DFT-r2SCAN predicts that the (110) surface of CsRb2LuTe3 [C2/m] has a surface energy of 0.19 J/m².

DFT-r2SCAN gives tetragonal Cu1 Fe1 O3 S1 Sr2(101) [P4/nmm] a surface energy of 0.90 J/m².